Simulation summary

Compound; Symmetry; Case; Method; Remark; Relative energy vs. the R3m ordering with 0% heteroatomic pairs [meV per atom]
Mg2HgZn2Te5; R3m; R3m order with 12% unlike pairs; PBEsol; doubtful: it includes the strain energy of another functional's geometry; -0.078